Calculated properties

Task: estimate the r2SCAN+rVV10 result for a surface Ga atom (bonded to 4 O, and to N of the adsorbate; 0.8 Å below the adsorbate-free surface's top heavy atom) beside intact adsorbed Hf(NMe2)4 on amorphous InGaZnO$_4$ surface with OH at an areal density of 6.9 nm⁻² (0.86 nm⁻² coverage) (remark: one small patch, and a learned potential made the glass; the surface is metastable, as it has a lower form).
Answer: shortest bond length Ga-O 1.86 Å, longest bond length Ga-O 2.00 Å and bond length Ga-N (to the adsorbate) 1.99 Å